Simulation summary

Formula	Space group	Method	Calculated minimum direct band gap [eV]
Be2HgZn2Se5	R3m	AK13	1.638